[r2SCAN meta-GGA] hexagonal LaCuIn in P-62m: highest phonon energy = 22 meV
[r2SCAN meta-GGA] orthorhombic Sr₂Pt₂Cu in Immm: highest phonon energy = 25 meV
[r2SCAN meta-GGA] tetragonal SrZn₁₁ in I4₁/amd: highest phonon energy = 28 meV
[r2SCAN meta-GGA] cubic Ca₃Ni₄Ga₄ in I-43m: highest phonon energy = 37 meV
[r2SCAN meta-GGA] Cr in Pm-3n: highest phonon energy = 43 meV
[PBEsol + SOC] hexagonal Zr₂CSb in P6₃/mmc: highest phonon energy = 68 meV
[r2SCAN meta-GGA] Nb8In in I4/mmm: highest phonon energy = 30 meV
[r2SCAN meta-GGA] tetragonal MgAgAu₂ in I4/mmm: highest phonon energy = 28 meV